Simulation summary

CuAlF$_{6}$ (R$\bar{3}$) by DFT (r2SCAN) → modulus of rigidity 59.0 GPa, Young's modulus 131 GPa, Poisson's coefficient ν 0.11, mass density 3.99 g/cm^3, bulk modulus (K) 50.3 GPa, universal anisotropic index 2.1
Ti$_{4}$Zn$_{3}$Al (Pmmm) by DFT (r2SCAN) → modulus of rigidity 67.7 GPa, Young's modulus 170 GPa, Poisson's coefficient ν 0.25, mass density 5.53 g/cm^3, bulk modulus (K) 115 GPa, universal anisotropic index 1.5
C$_{11}$H$_{12}$O$_{2}$S$_{2}$ (P2$_{1}$) by r2SCAN+rVV10 → modulus of rigidity 3.7 GPa, Young's modulus 10.0 GPa, Poisson's coefficient ν 0.35, mass density 1.50 g/cm^3, bulk modulus (K) 10.1 GPa, universal anisotropic index 5.9
Ni$_{5}$ZnGa$_{2}$ (Cmmm) by DFT (r2SCAN) → modulus of rigidity 86.0 GPa, Young's modulus 224 GPa, Poisson's coefficient ν 0.30, mass density 9.09 g/cm^3, bulk modulus (K) 188 GPa, universal anisotropic index 0.94
Ag$_{3}$Sn (P6$_{3}$/mmc) by DFT (r2SCAN) → modulus of rigidity 24.2 GPa, Young's modulus 66.4 GPa, Poisson's coefficient ν 0.38, mass density 9.74 g/cm^3, bulk modulus (K) 88.6 GPa, universal anisotropic index 0.16; vs experiment: Ag3Sn (Cu3Ti type (oP8), Pmmn): density = 9.93 g/cm³; Ag3Sn (Pmmn): Young's modulus = 78.9 GPa (nanoindentation)
Ba$_{2}$Pd$_{6}$InP (R$\bar{3}$m) by DFT (r2SCAN) → modulus of rigidity 22.0 GPa, Young's modulus 60.6 GPa, Poisson's coefficient ν 0.38, mass density 7.87 g/cm^3, bulk modulus (K) 82.1 GPa, universal anisotropic index 0.87
Mg$_{3}$TiNi$_{4}$ (P4/mmm) by DFT (r2SCAN) → modulus of rigidity 49.7 GPa, Young's modulus 129 GPa, Poisson's coefficient ν 0.30, mass density 5.36 g/cm^3, bulk modulus (K) 106 GPa, universal anisotropic index 1.1
K$_{3}$Na$_{2}$SnP$_{3}$ (Cmce) by r2SCAN+rVV10 → modulus of rigidity 14.9 GPa, Young's modulus 37.4 GPa, Poisson's coefficient ν 0.26, mass density 2.55 g/cm^3, bulk modulus (K) 25.9 GPa, universal anisotropic index 0.47